First-principles data

| Crystal | Case | Theory | Isotropic hyperfine parameter a for ¹¹B [MHz] | Dipolar hyperfine coupling T of ¹¹B (A∥ = a_iso + 2T) [MHz] | CQ(¹¹B) [MHz] | Local spin population from Voronoi analysis [electrons] |
|---|---|---|---|---|---|---|
| hexagonal boron nitride | defect pair of an oxygen substitutional on nitrogen and an oxygen substitutional on nitrogen, at the measured lattice, charge -1, spin 1/2, about C1 symmetry, nucleus: B with 3 N at 1.44 to 1.45 Å, 2.3 Å from the atom with the most spin | DD-PBE0 on HSE06 geometries | 7.37 | 1.58 | 3.71 | 0.024 |